First-principles data

| formula | space group | case | method | remark | specific surface energy [J m-2] |
|---|---|---|---|---|---|
| La3Mg7In4 | Immm, no. 71 | (1 2 3) surface | r²SCAN+rVV10 | - | 1.00 |
| YbNi4P2 | P4_2/mnm, no. 136 | (2 0 1) surface, no spin | r2SCAN meta-GGA | - | 1.71 |
| CaBe2Te3 | Imm2, no. 44 | (0 1 0) surface | r2SCAN meta-GGA | - | 0.28 |
| NdGeSi | Imma, no. 74 | (0 1 3) surface | r2SCAN meta-GGA | - | 0.70 |
| Mn2CoB2 | Cmmm, no. 65 | (0 4 1) surface | r2SCAN meta-GGA | - | 2.63 |
| ScAgAl2 | P4/mmm, no. 123 | (1 1 1) surface | r2SCAN meta-GGA | - | 1.27 |
| Zr4CN | Imma, no. 74 | (1 1 0) surface | DFT (PBEsol) | - | 1.82 |
| Hg2ZnSe3 | Cc | (101) surface | r²SCAN+rVV10 | - | 0.38 |
| CaCd(CO3)2 | R-3, no. 148 | (10-14) surface | r2SCAN meta-GGA | - | 0.50 |
| chalcopyrite ZnSnAs2 | I-42d | (110) surface | r2SCAN meta-GGA | - | 0.67 |
| LiLa4GaO8 | Cmmm, no. 65 | (1 3 1) surface | r2SCAN meta-GGA | - | 0.82 |
| Mg3CdO4 | Pmn21 | (010) surface | r2SCAN meta-GGA | - | 1.23 |
| Ta4W3Ru | Pmmm, no. 47 | (1 1 1) surface | r2SCAN meta-GGA | - | 3.37 |
| Mg4Te3Se | P-4m2, no. 115 | (2 0 1) surface | r2SCAN meta-GGA | - | 0.49 |
| KLaNb2O7 | Amm2 | (010) surface | r²SCAN+rVV10 | - | 1.02 |
| B2 MgAg | Pm-3m | (110) surface | r2SCAN meta-GGA | - | 0.95 |
| ScTi2N2 | R-3m, no. 166 | (01-18) surface | r2SCAN meta-GGA | - | 1.91 |
| Ag2CdZn3Ga2Se8 | P1 | (010) surface | r2SCAN meta-GGA | - | 0.33 |
| cubic stannic oxide | Pa-3, no. 205 | (2 0 1) surface | r2SCAN meta-GGA | - | 1.49 |
| Ti6ON | P-31c | (11-22) surface | r2SCAN meta-GGA | - | 2.17 |
| SrZn4O5 | P3m1 | (21-30) surface | r2SCAN meta-GGA | perhaps lowered by a distortion | 0.50 |
| NbPd7 | C2/m, no. 12 | (2 2 -1) surface | r2SCAN meta-GGA | - | 1.59 |
| Ca3MoO6 | R-3 | (11-20) surface | r2SCAN meta-GGA | - | 0.95 |
| Zr5Ge4 | P41212 | (001) surface | r2SCAN meta-GGA | - | 1.82 |